Computed values

With DFT (r2SCAN), we obtain for interstitial C near the interface of SiO2 on 4H-SiC(1-100) (1.1 Å into the amorphous SiO2 from interface 1, bonded to 1 C + 1 O at charge +2, bonded to 1 O + 2 Si at charge -2) (remark: one site in one model; includes a wider rearrangement of the stack; its rebonding leaves an atom further out short of a bond; the defect moves or rebonds away from this site; its depth differs with its charge; the same calculation in HSE06 missed its lab check) a transition level above valence band of 4H-SiC (+2/+1) of 0.57 eV and a transition level above valence band of 4H-SiC (+1/0) of 1.27 eV.